First-principles data

When Mn3CoFe2 in P2/m (lattice parameters set to Fe2CoPt3 values) is calculated with DFT-LDA (remark: doubtful), the DOS within ~0.2 eV of EF is 1.640 states/eV per atom, the spin polarization near the Fermi level is -9.08 % and the largest on-site spin moment is 2.480 μ_B.

We ran MS-PBEl on AuCu2GaS4 in I-42m and found that its enthalpy of formation is -0.2 eV atom⁻¹.

We ran r2SCAN meta-GGA on PbTa5 in Cmmm and found that its volume per atom is 19 A^3/atom.

We ran DD-RSH-CAM on Ca2Ta2O7 in Fd-3m (-0.5% uniaxial strain along [110]) and found that its calculated bandgap is 4.6 eV.

When NiCuO2 in Pmmm (-1% [010] uniaxial strain) is calculated with HISS, the DOS within ~0.4 eV of EF is 0.214 states/eV per atom.

We ran r2SCAN+D3(BJ) on C10H24Cu2N4O8 in P-1 (1 GPa) (remark: not the ground state) and found that its lattice constant a is 5.980 angstrom, its mass per unit volume is 1.998 g/cm3, its mean NN distance is 1.180 angstrom, its minimum first-shell coordination distance d_min of H is 1.085 angstrom, its maximum first-shell bond length around hydrogen is 1.097 angstrom and its change in cell volume is -4.975 %.

We ran GGA-PBEsol on AuAlTi2O6 in P4/mmm (at 3 GPa) and found that its volume per atom is 11 A^3/atom.

We ran SCAN0 on GaCd2AuS4 in I-42m and found that its calculated smallest direct gap is 2.228 eV.

When MoTaHf2S8 in P3m1 is calculated with rVV10, the DOS within ~0.4 eV of EF is 0.381 states/eV per atom, the shear modulus (VRH average) is 29.04 GPa, the Hill-averaged Young's modulus is 71.40 GPa, the single-crystal elastic constant C11 is 143.1 GPa, the single-crystal elastic constant C12 is 29.76 GPa and the single-crystal elastic constant C13 is 13.34 GPa.

When N in C2/m (2 GPa) is calculated with HSE06+D3, the volume per atom is 17 A^3/atom.

We ran EAM (force field) on Ni3Pt3Ti2 in Pmmm and found that its bulk modulus K is 186 GPa.

When BiIn2IrO8 in Cmmm is calculated with PBEsol+SOC, the magnetic moment per atom is 0.1 μB per atom.

We ran PET-OMat-S (machine-learned potential) on Ni8GaGe2 in Immm (remark: without LO-TO splitting) and found that its highest-frequency Γ mode without LO–TO splitting is 285 cm^-1.

When LiPdSr2As2 in P-6m2 is calculated with OFR2 (remark: doubtful: it includes the strain energy of another functional's geometry), the enthalpy of formation is -1.0 eV atom⁻¹.

We ran r2SCAN meta-GGA on Al2TaTi3N2 in P-3m1 (-1% [11-20] uniaxial strain) and found that its lattice constant a is 2.969 angstrom, its lattice parameter c is 27.79 angstrom, its mass per unit volume is 6.405 g/cm3, its mean NN distance is 2.282 angstrom, its minimum first-shell coordination distance d_min of Al is 2.814 angstrom and its maximum first-shell bond length around aluminum is 2.969 angstrom.

When Al4In2LuY in P4/mmm is calculated with GGA-PBEsol, the volume per atom is 20 A^3/atom.

When NiIr5 in Cmmm is calculated with HSE06 hybrid DFT, the DOS within ~0.2 eV of EF is 0.922 states/eV per atom.

When ZrSeTe in P3m1 is calculated with vdW-DF-C09 (remark: doubtful: it includes the strain energy of another functional's geometry), the energy per atom referenced to the P21/m atomic arrangement is -10.60 meV/atom.

When V2PtS6 in C2/m (+2% strain along [010], no Poisson relaxation) is calculated with r2SCAN+D3(BJ), the mean NN distance is 2.346 angstrom, the minimum first-shell coordination distance d_min of V is 2.369 angstrom and the maximum first-shell bond length around vanadium is 2.477 angstrom.

We ran HLE17 on SrAu2SnSe4 in I222 (remark: doubtful) and found that its conduction-band effective mass is 0.66 m_0.

We ran BLYP on Ni2Al in I4/mcm (remark: doubtful: it includes the strain energy of another functional's geometry) and found that its enthalpy of formation is -0.2 eV atom⁻¹.

When AgCoY2O6 in R-3 is calculated with BEEF-vdW, the magnetic moment per atom is 0.2 μB per atom.

We ran r2SCAN+rVV10 on NiPt4CrP in P4/mmm (remark: doubtful: it includes the strain energy of another functional's geometry) and found that its enthalpy of formation is -0.4 eV atom⁻¹.

When AlPSSe3 in P1 is calculated with GGA-PBEsol, the conduction-band effective mass is 0.58 m_0.

We ran r2SCAN meta-GGA on Ga3Au4Sb3 in P3m1 and found that its bulk modulus K is 86 GPa.

We ran r2SCAN meta-GGA on Pb3MgTeSe3 in P1 (lattice parameters set to MgCd3TeSe3 values) and found that its calculated bandgap is 0.2 eV.

When Al6W2Ti in C222 (6 GPa) is calculated with GGA-PBEsol, the volume per atom is 15 A^3/atom.

When ThK4O4 in C2/m is calculated with HSE06 hybrid DFT, the calculated smallest direct gap is 2.702 eV, the shear modulus (VRH average) is 17.26 GPa, the Hill-averaged Young's modulus is 43.54 GPa, the Hill-averaged Poisson ratio is 0.261, the longitudinal sound speed in the polycrystalline material is 3.670 km/s and the vt (polycrystal) is 2.087 km/s.

When K2MgCoH6 in P-3m1 is calculated with r2SCAN+rVV10, the volume per atom is 14 A^3/atom.

We ran LAK on PbSb2O6 in P-31m (-4.5% biaxial strain in the (0001) plane, other dimensions held) and found that its conduction-band effective mass is 0.41 m_0.

We ran r2SCAN meta-GGA on BaPbGe2O6 in Fm-3m (on the lattice of SrPbGe2O6) and found that its bulk modulus K is 223 GPa.

When NiYGe2 in Cmcm ((010) plane strained biaxially by +3%) is calculated with GGA-PBEsol, the volume per atom is 18 A^3/atom.